Computed values

compound & symmetry & case & theory & density of states within about 0.2 eV of the Fermi level [states/eV per atom] \\
\hline
cubic ScN & No. 225 & in the unit cell of NbN & vdW-DF-cx & 0.031 \\